PET-OMAD-S (machine-learned potential) gives GaAlAsSb (space group Pmc2_1, no. 26) a polycrystalline shear modulus in the Voigt-Reuss-Hill approximation of 30.28 GPa, a Young's modulus E in the Hill approximation of 76.88 GPa, a νH of 0.270, an empirically estimated Vickers hardness of 4.572 GPa, a longitudinal sound velocity vl (polycrystalline) of 4.502 km s⁻¹ and an isotropic aggregate VS of 2.528 km s⁻¹. MACE-MPA-0 (machine-learned potential) gives Hf4O (space group Pm-3m, no. 221) a polycrystalline shear modulus in the Voigt-Reuss-Hill approximation of 54.48 GPa, a Young's modulus E in the Hill approximation of 144.9 GPa, an elastic stiffness coefficient c11 of 182.3 GPa, an elastic stiffness coefficient c12 of 121.5 GPa, an elastic stiffness coefficient c44 of 80.46 GPa and a νH of 0.330. PET-OMAD-S (machine-learned potential) predicts that Ba2SrO3 (space group P-3m1, no. 164) has a polycrystalline shear modulus in the Voigt-Reuss-Hill approximation of 41.14 GPa, a Young's modulus E in the Hill approximation of 104.5 GPa, an elastic stiffness coefficient c11 of 126.9 GPa, an elastic stiffness coefficient c12 of 48.05 GPa, an elastic stiffness coefficient c13 of 50.50 GPa and an elastic stiffness coefficient c33 of 127.7 GPa. MACE-MPA-0 (machine-learned potential) gives HgPb2I3Cl (space group Cm, no. 8) a polycrystalline shear modulus in the Voigt-Reuss-Hill approximation of 2.87 GPa, a Young's modulus E in the Hill approximation of 7.16 GPa, a Γ-point frequency of the computational cell's topmost phonon branch of 144.7 1/cm, a νH of 0.248, a longitudinal sound velocity vl (polycrystalline) of 1.379 km s⁻¹ and an isotropic aggregate VS of 0.798 km s⁻¹.